CaGa4 (P-1), neutral Ga vacancy (site 2 of 2), 25-atom cell
functional: r²SCAN
N(E) within ~0.4 eV of EF: 0.291 states/eV per atom